| compound | symmetry | method | result |
|---|---|---|---|
| Ag₈Zn | I4/mmm, tetragonal | DFT-r2SCAN | states at the Fermi level per eV per atom of its element (Ag 4d) 0.036; states at the Fermi level per eV per atom of its element (Zn 3d) 0.004 |
| Sc₂AuAl | P4/mmm, tetragonal | DFT-r2SCAN | states at the Fermi level per eV per atom of its element (Sc 3d) 0.72; states at the Fermi level per eV per atom of its element (Au 5d) 0.13; states at the Fermi level per eV per atom of its element (Al 3p) 0.28 |
| Hf₄NiP | P4/mcc, tetragonal | DFT-r2SCAN | states at the Fermi level per eV per atom of its element (Hf 5d) 0.88; states at the Fermi level per eV per atom of its element (Ni 3d) 0.28; states at the Fermi level per eV per atom of its element (P 3p) 0.096 |
| Ca₂RhSnGe | C2/m, monoclinic | DFT-r2SCAN | states at the Fermi level per eV per atom of its element (Ca 3d) 0.27; states at the Fermi level per eV per atom of its element (Rh 4d) 0.43; states at the Fermi level per eV per atom of its element (Sn 5s) 0.021; states at the Fermi level per eV per atom of its element (Sn 5p) 0.40; states at the Fermi level per eV per atom of its element (Ge 4s) 0.018; states at the Fermi level per eV per atom of its element (Ge 4p) 0.33 |
| Mg₆Rh₅Bi | Immm, orthorhombic | DFT-r2SCAN | states at the Fermi level per eV per atom of its element (Rh 4d) 0.42; states at the Fermi level per eV per atom of its element (Bi 6s) 0.042; states at the Fermi level per eV per atom of its element (Bi 6p) 0.49 |
| NiPdSn₄ | P4/mmm, tetragonal | DFT-r2SCAN | states at the Fermi level per eV per atom of its element (Ni 3d) 0.43; states at the Fermi level per eV per atom of its element (Pd 4d) 0.18; states at the Fermi level per eV per atom of its element (Sn 5s) 0.098; states at the Fermi level per eV per atom of its element (Sn 5p) 0.27 |
| Y2Au3Al | Fmmm | DFT-r2SCAN | states at the Fermi level per eV per atom of its element (Y 4d) 0.92; states at the Fermi level per eV per atom of its element (Au 5d) 0.081; states at the Fermi level per eV per atom of its element (Al 3p) 0.74 |
| HfAu3 | Pmmn | DFT-r2SCAN | states at the Fermi level per eV per atom of its element (Hf 5d) 0.94; states at the Fermi level per eV per atom of its element (Au 5d) 0.084 |
| Sr₃Au₄In₄ | Immm, orthorhombic | DFT-r2SCAN | states at the Fermi level per eV per atom of its element (Sr 4d) 0.38; states at the Fermi level per eV per atom of its element (Au 5d) 0.050; states at the Fermi level per eV per atom of its element (In 5s) 0.055; states at the Fermi level per eV per atom of its element (In 5p) 0.38 |
| Ba₃Ag₂Au₃ | Cmcm, orthorhombic | DFT-r2SCAN | states at the Fermi level per eV per atom of its element (Ba 5d) 0.57; states at the Fermi level per eV per atom of its element (Ag 4d) 0.027; states at the Fermi level per eV per atom of its element (Au 5d) 0.037 |
| LaRh₂Al₂ | P4/nmm, tetragonal | DFT-r2SCAN | states at the Fermi level per eV per atom of its element (La 5d) 0.57; states at the Fermi level per eV per atom of its element (La 4f) 0.066; states at the Fermi level per eV per atom of its element (Rh 4d) 0.31; states at the Fermi level per eV per atom of its element (Al 3p) 0.38 |
| La₈As₃P₃N | R3̄m, rhombohedral | r²SCAN+rVV10 | states at the Fermi level per eV per atom of its element (La 5d) 0.60; states at the Fermi level per eV per atom of its element (La 4f) 0.053; states at the Fermi level per eV per atom of its element (As 4s) 0.002; states at the Fermi level per eV per atom of its element (As 4p) 0.087; states at the Fermi level per eV per atom of its element (P 3p) 0.074; states at the Fermi level per eV per atom of its element (N 2p) 0.006 |
| ZrNbIn₂ | P4/mmm, tetragonal | DFT-r2SCAN | states at the Fermi level per eV per atom of its element (Zr 4d) 0.57; states at the Fermi level per eV per atom of its element (Nb 4d) 0.85; states at the Fermi level per eV per atom of its element (In 5s) 0.009; states at the Fermi level per eV per atom of its element (In 5p) 0.11 |
| In₆Ga₅Sn | C2/m, monoclinic | DFT-r2SCAN | states at the Fermi level per eV per atom of its element (In 5s) 0.095; states at the Fermi level per eV per atom of its element (In 5p) 0.27; states at the Fermi level per eV per atom of its element (Ga 4s) 0.085; states at the Fermi level per eV per atom of its element (Ga 4p) 0.34; states at the Fermi level per eV per atom of its element (Sn 5s) 0.068; states at the Fermi level per eV per atom of its element (Sn 5p) 0.49 |
| Nb₂AuGa | P4/mmm, tetragonal | DFT-r2SCAN | states at the Fermi level per eV per atom of its element (Nb 4d) 0.89; states at the Fermi level per eV per atom of its element (Au 5d) 0.19; states at the Fermi level per eV per atom of its element (Ga 4s) 0.006; states at the Fermi level per eV per atom of its element (Ga 4p) 0.21 |
| Y₄NiSn₈ | Pmm2, orthorhombic | DFT-r2SCAN | states at the Fermi level per eV per atom of its element (Y 4d) 0.42; states at the Fermi level per eV per atom of its element (Ni 3d) 0.34; states at the Fermi level per eV per atom of its element (Sn 5s) 0.031; states at the Fermi level per eV per atom of its element (Sn 5p) 0.23 |